α-cristobalite SiO2(101) with a single-silanol density of 4.9 nm⁻², band of the bend of OH bonded to Si (mixed with the Si-O stretch of OH bonded to Si; motion of the slab's own bonds; 2 modes per cell) at the reacting site after the step O-MoOCl3* + H → O-MoOCl2* + HCl (earlier: MoOCl4 binds at O-H and loses Cl as HCl), A_cell = 1.6 nm²
functional: r2SCAN+rVV10
remark: such values missed their lab check in r2SCAN+rVV10; the product may have lower forms
harmonic vibrational frequency of the band's lowest mode: 884 cm^-1
ω_harm (highest mode of the band): 916 cm^-1